Simulation summary

Crystal & System & Theory & Remark & Impurity segregation energy with respect to the substitutional position in bulk Mo (negative = attractive) [eV] \\
\hline
Cr at the Σ17 (530)[001] symmetric tilt grain boundary in bcc Mo & substituting for Mo 3.0 Å from the boundary plane, one solute atom per 0.87 nm² & DFT (r2SCAN) & this method missed its lab check & 0.00 \\